Calculated properties

## InPt2 (P63/mmc), under 10 GPa
HSE06 hybrid DFT results
mean atomic volume: 16.1 Å³ per atom

## Al5As3Se3 (Pmm2), under 2 GPa
SCAN+rVV10 results
remark: doubtful
average electron effective mass: 0.33 m₀

## V2NdBaO5 (P4/mmm)
DFT (PBEsol) results
mean atomic volume: 12.2 Å³ per atom

## MoSrS4 (I41/amd)
LAK results
computed Eg^dir: 1.327 eV

## L12 Co3Nb
WC results
density of states within about 0.2 eV of the Fermi energy: 0.981 states/eV per atom
average band velocity magnitude at EF: 2.620 10⁵ m/s

## HfTa2C (P63/mmc), under 15 GPa
r2SCAN meta-GGA results
lattice parameter a: 3.045 Å
length of lattice vector c: 14.84 Å
calculated density: 15.40 g/cm3
average nearest-neighbour interatomic distance: 2.376 Å
Hf-site bond length averaged over the 12 nearest neighbours: 3.030 Å

## Al2Ga2Te5Se (P1)
DFT (PBEsol) results
formation enthalpy: -0.38 eV/atom

## V7Ta (I4/mmm)
HSE06 hybrid DFT results
density of states within about 0.2 eV of the Fermi energy: 1.257 states/eV per atom